First-principles data

Formula	Space group	Case	Method	Average volume per atom [Å^3/atom]
Cu2ZnSnS3Se	P1	+1% uniaxial deformation along [010]	DFT-r2SCAN	20.6
Sc3As2S	Immm	at 5 GPa	r²SCAN+D3(BJ)	18.4
MgCaS2	R-3m	-	DFT-r2SCAN	20.2
GePTe3	R-3	(0001) biaxial strain, ε = +1.5%	rVV10	31.3